DFT results

r2SCAN+rVV10 gives a P4mm PbTiO3(001) ferroelectric capacitor with RuO2-terminated SrRuO3(001) top and bottom electrodes in short circuit (17 cation planes thick, ending in PbO, cubic perovskite SrRuO3 strained to fit the film, abrupt single-domain model, with La in place of all the outermost cations at its top interface, polarized away from the top interface, reached by spontaneous reversal from the opposite polarity, at the interface that the polarization points away from) (remark: not checked against measurements; the film reconstructed here) a 2D density of La(film)···Ru(electrode) close contacts of 26.6 per nm², a closest La(film)···Ru(electrode) contact of 3.42 angstrom, an average La(film)–Ru(electrode) bond length of 3.42 angstrom, a 2D density of La(film)···Sr(electrode) close contacts of 6.6 per nm², a closest La(film)···Sr(electrode) contact of 4.09 angstrom and an average La(film)–Sr(electrode) bond length of 4.09 angstrom.
r2SCAN-D4//rev-vdW-DF2 gives gaseous AlC6H20PSi2 in the saturated vapor over solid Al3(C6H18PSi2)3H6 (C6H18PSi2 has SMILES C[Si](C)(C)[P-][Si](C)(C)C) (molecular crystal, space group P63) (remark: the same calculation in rev-vdW-DF2 missed its lab check on differences between like compounds; melting and decomposition are ignored; this method overstates metal-organics' vapor pressures, on average over tenfold) an amount fraction at the temperature at which the equilibrium vapour pressure is 1 Torr of 1.8e-06.
B2GP-PLYP-D3(BJ)//ωB97X-D3(BJ) predicts that the isolated-molecule dissociation SeH(hmds) → SeH + hmds (hmds: bis(trimethylsilyl)amido) (remark: not checked against measurements) has a BDE at 0 K of 2.61 eV.
r2SCAN with a full core hole gives an O atom (neighbours Zn at 1.79 Å (which has 3 O), Zn at 1.91 Å (4 O), Zn at 1.91 Å (4 O); 3.02 Å from the defect) at an O vacancy (charge 0; the missing O was bonded to 1 Ga and 2 Zn; nearest metals Ga at 1.5 Å, Zn at 1.5 Å, Zn at 2.2 Å, Zn at 3.2 Å and Zn at 3.6 Å) in amorphous oxide of Ga and Zn in the atomic ratio 1:5 (remark: such values missed their lab check; a learned potential made the glass) a change in oxygen K-edge X-ray absorption onset energy from that of the same atom without the defect of -0.31 eV and a shift of the intensity-weighted mean energy of the O K-edge absorption vs. the same atom with the defect absent of 0.21 eV.